First-principles data

| Crystal | System | Theory | Minimum O-Ga distance between adsorbate O and surface Ga [angstrom] | Largest change in d(O–H) from the free to the adsorbed molecule [angstrom] | Largest change in d(C–O) from the free to the adsorbed molecule [angstrom] | Largest change in C-C bond length on adsorption [angstrom] |
|---|---|---|---|---|---|---|
| acetylacetone (enol) adsorbed on bare GaP(110) | coverage 0.80 per nm², intact | r2SCAN+rVV10 | 2.03 | -0.037 | 0.024 | -0.017 |